DFT results

r2SCAN+rVV10 run on BaAu2Bi2 [P2_1/m, monoclinic] finished: magnetization M = 0.0 Bohr magnetons per atom
r2SCAN meta-GGA run on Ba7SrRu16O48 [P-31m, trigonal] finished: magnetization M = 0.0 Bohr magnetons per atom